Simulation summary

crystal & symmetry & functional & remark & highest-frequency Γ mode without LO–TO splitting [cm⁻¹] \\
\hline
monoclinic TiRb2Br4I2 & C2/m & PBEsol & without LO-TO splitting & 259 \\
hexagonal Nb3Ti3Ge2Si & P-62m & PET-OMAD-S (machine-learned potential) & without LO-TO splitting & 479 \\
orthorhombic CuPd6Fe2 & Fmmm & PET-OMat-S (machine-learned potential) & without LO-TO splitting & 228 \\
Ga6Te3SeS2 & Cm & rVV10 & without LO-TO splitting & 296 \\
Hf3Co2Zn3 & P-62m & MACE-MPA-0 (machine-learned potential) & without LO-TO splitting & 188 \\
tetragonal NiPt3Fe4 & P4/mmm & r²SCAN & without LO-TO splitting & 265 \\
monoclinic CuScSrTe3 & P21/m & PBEsol & without LO-TO splitting & 236 \\
hexagonal ordered Ta0.5Nb0.5N & P-6m2 & MACE-MPA-0 (machine-learned potential) & without LO-TO splitting & 566 \\
tetragonal ordered ZrIn0.5Al0.5 & P4/mmm & PBEsol & without LO-TO splitting & 308 \\
LaRh2Si2N & I4/mmm & PBEsol & without LO-TO splitting & 981 \\
Rh4Cu & I4/m & PBEsol & without LO-TO splitting & 232 \\
orthorhombic SnAu3In & Pmmn & PBEsol & without LO-TO splitting & 170 \\
cubic AgScFr2Cl6 & Fm-3m & PET-MAD-S 1.6+D3(BJ) (machine-learned potential) & without LO-TO splitting & 283 \\
HfSn4SSe9 & Cm & PET-MAD-S 1.6+D3(BJ) (machine-learned potential) & without LO-TO splitting & 297 \\
cubic CuNiScMg & F-43m & PBEsol & without LO-TO splitting & 292 \\
trigonal Zn2YBaGe2 & P-3m1 & PET-OMat-S (machine-learned potential) & without LO-TO splitting & 228 \\
Zr2CSi & Pmn21 & PET-OMat-S (machine-learned potential) & doubtful: it relaxed to a cell whose proportions differ from the given one's by over 8%; without LO-TO splitting & 541 \\
monoclinic Bi5SbS4Te5 & Cm & PET-OMat-S+D3(BJ) (machine-learned potential) & without LO-TO splitting & 222 \\
Pd4CuSn & C2/m & PBEsol & without LO-TO splitting & 221 \\
orthorhombic Ni6Pt5Co & Immm & PBEsol & without LO-TO splitting & 252 \\
monoclinic VNbSb4 & Cm & MACE-MPA-0 (machine-learned potential) & without LO-TO splitting & 220 \\
tetragonal Ag2RuV & P4/nmm & PBEsol & without LO-TO splitting & 337 \\
rhombohedral ZnCo2Y & R3m & SevenNet-l3i5 (machine-learned potential) & without LO-TO splitting & 252 \\
trigonal AlCo4W & P-3m1 & MACE-MPA-0 (machine-learned potential) & without LO-TO splitting & 335 \\
monoclinic Pd6Pt2Nb & C2/m & PET-OMAD-S (machine-learned potential) & without LO-TO splitting & 207 \\
monoclinic AlBi2ScO6 & P21/c & MACE-MPA-0 (machine-learned potential) & without LO-TO splitting & 613 \\
monoclinic Al5Co4Si & C2/m & PBEsol & without LO-TO splitting & 427 \\
cubic CuCoTi2 & Fm-3m & PET-OMat-S (machine-learned potential) & without LO-TO splitting & 253 \\
monoclinic Sn3Mn2O8 & C2/m & PBEsol & without LO-TO splitting & 614 \\
tetragonal MoLu2O6 & I-42m & PET-MAD-S 1.6 (machine-learned potential) & without LO-TO splitting & 943 \\
orthorhombic V2TiSi6 & C222 & PBEsol & without LO-TO splitting & 426 \\
Sc5As4S & I4/m & PET-OMat-S (machine-learned potential) & without LO-TO splitting & 253 \\